amorphous InGaZnO_x (In/Ga/Zn molar ratio 1/1/2), O atom (bonded to 2 Ga and 1 Zn; 1.76 Å from the defect) at interstitial H (charge +1; as a hydroxyl; nearest metals Zn at 2.4 Å, Zn at 2.6 Å, Ga at 2.6 Å, In at 2.8 Å and Ga at 2.8 Å) / r2SCAN (remark: not checked against measurements; a learned potential made the glass; without the cell's charged background, about 0.2 eV higher per unit of positive charge; with the core hole its sign may differ) / initial-state ΔBE(O 1s) vs. the O mean in the defect-free film 0.68 eV / O 1s binding energy shift in the initial-state approximation, relative to the same atom without the defect 0.53 eV